With HSE06, we obtain for the (110) surface plane of Ti3HfC2N2 in #99 (film 10.9 angstroms in thickness) (remark: doubtful: it includes the strain energy of another functional's geometry) a surface energy of 1.35 J/m2.
Calculations on the (11-20) surface of BaCaIrGa in R3m (8.6 Å film) with LDA (remark: doubtful: it includes the strain energy of another functional's geometry) yield a surface energy of 0.88 J/m2.
With HSE06, we obtain for the (110) surface of Hf5Co4Pd in P4/mmm (8.8 Å film) (remark: doubtful: it includes the strain energy of another functional's geometry) a surface energy of 2.11 J/m2.
Calculations on the (10-10) surface plane of GaInPt4Y2 in #164 (film 11.5 angstroms in thickness) with HISS+SOC (remark: doubtful: it includes the strain energy of another functional's geometry) yield a surface energy of 1.81 J/m2.